Computed values

| formula | case | functional | remark | C–H bond length [angstrom] | r(C-C) [angstrom] | Δz above the uppermost heavy atom of the adsorbate-free surface [angstrom] |
|---|---|---|---|---|---|---|
| (101) surface of α-cristobalite SiO2 with a single-silanol density of 4.9 nm⁻² | C atom (in C7H9Ru; bonded to 3 H and C) of the adsorbed product of the step O-H* + Ru(EtCp)(dmpd) → O-Ru(EtCp)* + Hdmpd (dmpd = 2,4-dimethylpentadienyl), areal coverage of 0.61 per square nanometer | r²SCAN+rVV10 | the product may have lower forms | 1.09 | 1.53 | 1.9 |